DFT results

amorphous In-Ga-Zn oxide (In:Ga:Zn = 1:3:2), O atom (neighbours Ga at 1.87 Å (which has 4 O), Zn at 2.13 Å (5 O), Ga at 2.19 Å (5 O), In at 2.26 Å (6 O); 2.6 Å from the defect) at an O vacancy (charge +2; the missing O was bonded to 1 In and 2 Ga; nearest metals In at 2.2 Å, Ga at 2.4 Å, Ga at 2.8 Å, Ga at 2.9 Å and Zn at 3.0 Å) / LAK on r2SCAN geometries (remark: such values missed their lab check; a learned potential made the glass) / oxygen-17 quadrupolar coupling C_Q -3.64 MHz / quadrupolar asymmetry 0.30
amorphous Ga-Zn-O with Ga:Zn = 5:1, O atom (of a hydroxyl; neighbours Ga at 1.99 Å (which has 5 O), Zn at 2.09 Å (5 O); H at 0.974 Å; 0.97 Å from the defect) at interstitial H (charge -1; as a hydroxyl; nearest metals Ga at 2.5 Å, Ga at 2.5 Å, Ga at 2.5 Å, Zn at 2.6 Å and Ga at 3.2 Å) / DFT (r2SCAN) (remark: such values missed their lab check; a learned potential made the glass; metals trap two of the electrons) / oxygen-17 quadrupolar coupling C_Q -5.89 MHz / quadrupolar asymmetry 0.72
amorphous Ga-Zn oxide (Ga:Zn = 2:1), O atom (bonded to 2 Ga and 2 Zn; 3.88 Å from the defect) at interstitial H (charge -1; as a hydroxyl; nearest metals Ga at 2.4 Å, Zn at 2.5 Å, Zn at 2.7 Å, Ga at 3.2 Å and Ga at 3.2 Å) / HSE06 on r2SCAN geometries (remark: such values missed their lab check; a learned potential made the glass; metals trap two of the electrons) / oxygen-17 quadrupolar coupling C_Q -3.60 MHz
amorphous In-Ga-O with In:Ga = 1:2, O atom (bonded to 3 Ga at 1.89 to 1.96 Å), defect-free, melt-quenched sample 4 / HSE06 on r2SCAN geometries (remark: such values missed their lab check; a learned potential made the glass) / oxygen-17 quadrupolar coupling C_Q 6.06 MHz
amorphous In-Zn-O with In:Zn = 5:1, O atom (bonded to 2 In and 1 Zn; 3.82 Å from the defect) at an O vacancy holding one H (charge -1; as H on metal; the missing O was bonded to 4 In; nearest metals In at 2.0 Å, In at 2.2 Å, In at 2.3 Å, In at 2.4 Å and Zn at 3.3 Å) / HSE06 on r2SCAN geometries (remark: such values missed their lab check; a learned potential made the glass; it may ionize in a larger cell; metals trap two of the electrons, and in HSE06 such forms are almost never as stable as charge +1) / oxygen-17 quadrupolar coupling C_Q 4.70 MHz
amorphous In-Zn oxide (In:Zn = 2:1), O atom (bonded to 3 In and 1 Zn at 2.11 to 2.16 Å), defect-free, quenched sample 3 / DFT (r2SCAN) (remark: such values missed their lab check; a learned potential made the glass) / oxygen-17 quadrupolar coupling C_Q -2.27 MHz / quadrupolar asymmetry 0.66
a-InGaZnO (In:Ga:Zn = 2:1:2), O atom (bonded to 2 In and 2 Zn; 3.14 Å from the defect) at an O vacancy holding one H (charge -1; as H on metal; the missing O was bonded to 3 In and 1 Ga; nearest metals Ga at 1.8 Å, In at 2.2 Å, In at 2.4 Å, In at 2.5 Å and Ga at 3.4 Å) / DFT (r2SCAN) (remark: such values missed their lab check; a learned potential made the glass; it may ionize in a larger cell; metals trap two of the electrons, and in HSE06 such forms are almost never as stable as charge +1; the sign means little, as η is near 1) / oxygen-17 quadrupolar coupling C_Q -1.84 MHz / quadrupolar asymmetry 1
a-InGaZnO (In:Ga:Zn = 1:1:2), O atom (bonded to 3 In and 1 Zn; 2.90 Å from the defect) at interstitial H (charge -1; as a hydroxyl; nearest metals Zn at 2.2 Å, In at 2.4 Å, Zn at 2.4 Å, Zn at 2.7 Å and Zn at 3.0 Å) / HSE06 on r2SCAN geometries (remark: such values missed their lab check; a learned potential made the glass; it may ionize in a larger cell; metals trap two of the electrons, and in HSE06 such forms are almost never as stable as charge +1) / oxygen-17 quadrupolar coupling C_Q -2.32 MHz
amorphous In-Ga-Zn oxide (In:Ga:Zn = 10:1:1), O atom (bonded to 4 In; 3.08 Å from the defect) at interstitial H (charge -1; as a hydroxyl; nearest metals In at 2.4 Å, In at 2.5 Å, In at 2.7 Å, In at 2.9 Å and Ga at 3.2 Å) / HSE06 on r2SCAN geometries (remark: such values missed their lab check; a learned potential made the glass; it may ionize in a larger cell; metals trap two of the electrons, and in HSE06 such forms are almost never as stable as charge +1; includes a lasting rearrangement of the glass; the sign means little, as η is near 1) / oxygen-17 quadrupolar coupling C_Q -3.49 MHz
a-InGaZnO (In:Ga:Zn = 2:1:3), O atom (bonded to 2 Ga and 1 Zn at 1.84 to 1.97 Å), defect-free, melt-quenched sample 4 / HSE06 on r2SCAN geometries (remark: such values missed their lab check; a learned potential made the glass) / oxygen-17 quadrupolar coupling C_Q 4.93 MHz
amorphous In-Ga-O with In:Ga = 3:1, O atom (bonded to 3 In and 1 Ga at 1.96 to 2.28 Å), defect-free, melt-quenched sample 5 / HSE06 on r2SCAN geometries (remark: such values missed their lab check; a learned potential made the glass) / oxygen-17 quadrupolar coupling C_Q -2.80 MHz
amorphous In-Zn-O with In:Zn = 1:2, O atom (bonded to 2 In and 2 Zn; 3.43 Å from the defect) at interstitial H (charge +1; as a hydroxyl; nearest metals Zn at 2.3 Å, In at 2.5 Å, In at 2.6 Å, In at 2.8 Å and In at 2.9 Å) / HSE06 on r2SCAN geometries (remark: such values missed their lab check; a learned potential made the glass) / oxygen-17 quadrupolar coupling C_Q -2.29 MHz
amorphous Ga-Zn oxide (Ga:Zn = 1:1), O atom (bonded to 1 Ga and 2 Zn; 3.34 Å from the defect) at an O vacancy (charge +2; the missing O was bonded to 1 Ga and 3 Zn; nearest metals Ga at 2.1 Å, Zn at 2.7 Å, Zn at 2.8 Å, Zn at 2.9 Å and Ga at 3.2 Å) / LAK on r2SCAN geometries (remark: such values missed their lab check; a learned potential made the glass; includes a lasting rearrangement of the glass) / oxygen-17 quadrupolar coupling C_Q 3.97 MHz
amorphous In-Ga-Zn oxide (In:Ga:Zn = 1:4:1), O atom (bonded to 3 Ga; 2.84 Å from the defect) at an O vacancy (charge +2; the missing O was bonded to 3 Ga; nearest metals Ga at 2.4 Å, Ga at 2.7 Å, Ga at 2.9 Å, Ga at 3.3 Å and Ga at 3.5 Å) / LAK on r2SCAN geometries (remark: such values missed their lab check; a learned potential made the glass) / oxygen-17 quadrupolar coupling C_Q 4.38 MHz
amorphous In-Ga oxide (In:Ga = 1:1), O atom (bonded to 2 In and 1 Ga; 3.04 Å from the defect) at an O vacancy (charge 0; the missing O was bonded to 3 In and 1 Ga; nearest metals In at 1.7 Å, In at 2.0 Å, In at 2.4 Å, Ga at 2.4 Å and Ga at 3.4 Å) / LAK on r2SCAN geometries (remark: such values missed their lab check; a learned potential made the glass) / oxygen-17 quadrupolar coupling C_Q 4.36 MHz
amorphous In-Ga-O with In:Ga = 2:1, O atom (bonded to 1 In and 2 Ga; 3.47 Å from the defect) at interstitial H (charge -1; as H on metal; nearest metals In at 1.8 Å, Ga at 2.5 Å, Ga at 2.8 Å, Ga at 2.9 Å and Ga at 3.0 Å) / DFT (r2SCAN) (remark: such values missed their lab check; a learned potential made the glass; usually not the lowest form at this charge; includes a lasting rearrangement of the glass) / oxygen-17 quadrupolar coupling C_Q 5.88 MHz / quadrupolar asymmetry 0.10